compound & symmetry & case & theory & remark & result \\
\hline
two-atom system of uncharged Mn and Ru in free space & - & spin-polarized (unrestricted), lowest state found & scalar-relativistic r2SCAN & - & expectation value of S² (1.2 Å apart) 3.76; expectation value of S² (1.3 Å apart) 3.77; expectation value of S² (1.4 Å apart) 0.83; expectation value of S² (1.5 Å apart) 0.80; expectation value of S² (1.6 Å apart) 3.89; expectation value of S² (1.8 Å apart) 4.99 \\
IrAl & Pm-3m & isolated [111] wire in vacuum, 0.81 nm in diameter,, 20 atoms per unit cell, composition Al$_{10}$Ir$_{10}$ & r2SCAN meta-GGA & this method missed its lab check on elements' work functions & work function 4.75 eV \\
gas-phase dissociation GeH2(NCMe) → GeH(NCMe) + H & - & NCMe: acetonitrile & PBE0-D3(BJ)//ωB97X-D3(BJ) & not checked against measurements & bond dissociation energy at 0 K 2.78 eV \\
NH3 adsorbed on bare Cu(111) & - & coverage 1.14 per nm², intact & RPBE & - & shortest bond from adsorbate N to surface Cu 2.19 Å \\
clean ruthenium (0001) surface & - & reaction Hf(NMe2)4 → C8H23HfN4* + H* (by C-H scission; Hf(NMe2)4 = tetrakis(dimethylamido)hafnium) at a full inhibitor layer of chlorotrimethylsilane (bound by SiMe3Cl → SiC3H8Cl* + ½ H2; 1.9 per nm²), 1.57 nm² supercell & rev-vdW-DF2//r2SCAN+rVV10 & not checked against measurements; other bonds change too; the inhibitors move aside, over an unknown barrier & reaction energy (from the separated reactants to the adsorbed products) -2.00 eV \\
fragmentation of gas-phase HNCO⁺ to NH⁺ and neutral CO & - & parent molecule: isocyanic acid & ωB97M-V//ωB97X-D3(BJ) & not checked against measurements; a ground state's spin is unsure & dissociation energy at 0 K 5.69 eV \\
parkerite-type Pd$_3$Bi$_2$Se$_2$ & - & crystal structure from r²SCAN, lattice constants ordered c < b < a & LAK + Boltzmann transport with a constant mean free path & not checked against measurements & transverse orbital magnetoresistance Δρ/ρ (averaged over three axes, with field times mean free path at 100 T nm) 1.5 %; transverse orbital magnetoresistance Δρ/ρ (averaged over three axes, with field times mean free path at 1000 T nm) 45 %; longitudinal orbital magnetoresistance Δρ/ρ (averaged over three axes, with field times mean free path at 100 T nm) 0.78 %; longitudinal orbital magnetoresistance Δρ/ρ (averaged over three axes, with field times mean free path at 1000 T nm) 18 % \\
amorphous MoO3 with 4.1 OH per nm² (a model of molybdenum's native oxide) & - & (ethylcyclopentadienyl)(pyrrolyl)ruthenium adsorbed, 1.46 nm² cell, gas at 10 Pa & transition-state theory on HSE06-D3(BJ)//r2SCAN+rVV10 & not checked against measurements; one patch of a glass that a learned potential made & log10 of the equilibrium fractional coverage by the intact molecule, ignoring reactions (250 °C) -2.1 \\
SiC & P6$_3$mc & B_C at the C core of the basal-plane 90° Shockley partial dislocation, 4H polytype, Burgers vector 1/3⟨1-100⟩, line along ⟨11-20⟩, glide plane (0001), core structure: glide set, with the single-period reconstruction, one defect per 12.3 Å of line & r2SCAN meta-GGA & - & distance from B to its nearest atom (in the bulk, charge -1) 1.91 Å; Löwdin charge of B (in the bulk, charge -1) -1.15 e \\
amorphous InZnO_x (In/Zn = 1/2) & - & O atom (bonded to 2 In and 2 Zn at 1.96 to 2.24 Å), defect-free quenched configuration #1 & LAK on r2SCAN geometries & such values missed their lab check; a learned potential made the glass & quadrupole coupling C_Q of ¹⁷O 3.09 MHz \\
gaseous CuI2 & - & name: copper diiodide & r2SCAN-D4//ωB97X-D3(BJ) & not checked against measurements; the double hybrid and the other functionals disagree; probably a little low, as the bonds to iodine come out too short & vertical electron affinity 3.54 eV; anion vertical detachment energy 3.61 eV \\
a-In–Ga–Zn–O with cation ratio In:Ga:Zn = 3:1:1 & - & O atom (bonded to 3 Ga at 1.87 to 1.90 Å), defect-free quenched configuration #3 & r2SCAN meta-GGA & such values missed their lab check; a learned potential made the glass & quadrupole coupling C_Q of ¹⁷O 6.29 MHz; field-gradient asymmetry η 0.05 \\
the reaction CNC(CH3)NC* → CNC(CH2)NC* + H* on Rh(111) precovered with 9.9 O per nm² & - & 1.01 nm² cell & RPBE//rev-vdW-DF2 & not checked against measurements; the layer rearranges into a higher form than its reference, and a lower one may exist; the search may have missed a lower arrangement of the layer & reaction energy (each species adsorbed separately) 1.20 eV \\
orthorhombic HfO$_2$(100) slab supported on non-crystalline SiO$_2$ & - & added O atom (bonded to 1 Si at 1.59 Å and 1 Hf at 2.06 Å with an angle of 98°; 0.6 Å into the amorphous SiO2 from the interface) at interstitial O (charge -2; 0.6 Å into the amorphous SiO2 from the interface) in a stack & HSE06 ΔSCF & atoms' shifts narrowly missed their lab check; one small model of the interface; includes this model's interface dipole & core-level O 1s binding-energy shift (relative to the mean line inside the orthorhombic HfO2 without the defect) -1.10 eV \\
gaseous InBr3(thf)⁺ & - & doublet, cation of: tribromo(tetrahydrofuran)indium & ωB97X-D3(BJ) & - & highest Hirshfeld spin population on one Br atom 0.50; Hirshfeld spin population on the tetrahydrofuran ligand 0.00 \\
Dy$_2$O$_3$ & Ia-3 & substitutional La on the Dy site ($\mathrm{La_{Dy}}$), substitutional 8a site bonded to 6 O, mean bond length at the site 2.28 Å, atoms exchanged with the pure elemental phases & rev-vdW-DF2 with HSE06 band edges & the guest's 4f shell is frozen; not checked against measurements & formation energy with Fermi level in mid gap 0.56 eV; most stable charge with Fermi level in mid gap 0.00 e \\
stack of Al2O3 on Ga-terminated GaAs(001) & - & interface 2, the lower cation-terminated (001) face of GaAs against Al2O3 & HISS & one small model of the interface; the same calculation in HSE06 missed its lab check & valence band offset (VBM of GaAs less that of amorphous Al2O3) 3.26 eV; conduction band offset (CBM of amorphous Al2O3 less that of GaAs) 1.63 eV \\
zinc-blende Si$_{0.5}$Ge$_{0.5}$ & - & interstitial Fe atom ($\mathrm{Fe_{i}}$), an ordered alloy, charge +1, spin 3/2, about C3v symmetry, nucleus: Si with 4 Ge at 2.38 to 2.44 Å and 1 Fe at 2.50 Å, 2.5 Å from the atom with the most spin & HSE06 hybrid DFT & the isotropic part lacks core polarization & principal ²⁹Si hyperfine value (smallest in size) 4.36 MHz; principal ²⁹Si hyperfine value (middle in size) 4.36 MHz; principal ²⁹Si hyperfine value (largest in size) 7.04 MHz \\
Ta at the coincidence interface of Ru(0001) with Ti(0001) & - & one solute atom per 1.01 nm², matched at 16:13 surface cells, rotated by 13.9°, Ti strained by 2.2% and 2.2% & RPBE & the same calculation in r2SCAN missed its lab check; an idealized interface, with no sites tried inside the Ti; the conductor would break within itself first & Rice-Wang change in the work of separation per solute atom (negative if embrittling) (solute on the Ti fracture surface) 2.94 eV \\
amorphous Si$_3$N$_4$ surface with 4.3 NH$_2$ nm⁻² and 4.3 NH nm⁻² & - & (cyclopentadienyl)tris(dimethylamido)hafnium adsorbed on a full inhibitor layer of 2,2,6,6-tetramethyl-3,5-heptanedione (enol) (bound by Hthd + NH2* → C11H19O2* + NH3; 1.7 per nm²), less one molecule per cell,, 1.16 nm² supercell & optB88-vdW//r2SCAN+rVV10 & not checked against measurements; one patch of a glass that a learned potential made; the reference layer relaxed to a lower form; the slab has a lower form & molecular adsorption energy (negative if bound) -1.21 eV \\
the reaction AlH3(N(CH3)3)* → AlH2(N(CH3)3)* + H* on Al/Ni-terminated NiAl(110) precovered with 1.8 (Cp) per nm² & - & 1.64 nm² cell & harmonic transition-state theory on RPBE//rev-vdW-DF2 & may be too fast, as any rise to the separated fragments isn't counted & log10 of the forward rate constant in s⁻¹ (200 °C) 11.8; log10 of the forward rate constant in s⁻¹ (300 °C) 12.0; log10 of the forward rate constant in s⁻¹ (400 °C) 12.2; log10 of the reaction probability per collision from the gas (300 °C, if the layer doesn't block it) 0.0 \\
amorphous HfO$_2$ film surface with an areal OH density of 6.7/nm² & - & reaction O-H* + HfCp2Me2 → O-Hf(C5H5)2Me* + CH4 (HfCp2Me2 = bis(cyclopentadienyl)dimethylhafnium) at a full inhibitor layer of butanethiol (bound by BuSH + OH* → C4H9S* + H2O; 3.3 per nm²), 1.19 nm² supercell & HSE06-D3(BJ)//r2SCAN+rVV10 & not checked against measurements; a surface atom is drawn up, over an unknown barrier; one patch of a glass that a learned potential made; the separated products may be too high & reaction energy (from the separated reactants to the separated products) -0.69 eV \\
HfZrO4 & Pc & interstitial O, polar orthorhombic phase, Hf and Zr in alternate (001) planes, charge +1, spin 1/2, about C1 symmetry, nucleus: O with 2 Zr at 2.04 to 2.21 Å and 1 Hf at 2.14 Å, 2.45 Å from the atom with the most spin & r2SCAN on HSE06 geometries & this charge is never the stable one & quadrupole coupling eQVzz/h of ¹⁷O 1.13 MHz; net spin on the atom (in its Voronoi cell) 0.055 electrons \\
Pt at the coincidence interface of Cu(111) with N-terminated TiN(111) & - & one solute atom per 0.66 nm², matched at 4:3 surface cells, rotated by 30°, TiN strained by -2.4% and -2.4% & r2SCAN meta-GGA & this method missed its lab check; an idealized interface, with no sites tried inside the TiN & Rice-Wang change in the work of separation per solute atom (negative if embrittling) (solute on the Cu fracture surface) -0.18 eV; change in the work of separation per area (solute on the Cu fracture surface) -0.04 J/m² \\